With rev-vdW-DF2, we obtain for the reaction MoO2* → MoO* + O* on Mo(110) precovered with 10.7 O per nm² (1.12 nm² cell) (remark: this method missed its lab check on clean surfaces' barriers; the layer rearranges into a higher form than its reference, and a lower one may exist; the layer has a lower arrangement that the search missed; the barrier may be too high, as the path starts above the reactants' lowest state; the saddle has no imaginary mode on a rigid slab; the barrier may be too low, as DFT didn't follow the whole path) an activation energy (Ea) relative to the adsorbed reactant state of 0.88 eV.

With rev-vdW-DF2, we obtain for *CH₃F → *CH₃ + *F on theta-CuAl₂(001) (Al-terminated) (remark: this method missed its lab check; a structure isn't fully relaxed) an activation energy (Ea) relative to the adsorbed reactant state of 0.39 eV and a saddle-point energy with respect to the gaseous reactant of 0.16 eV.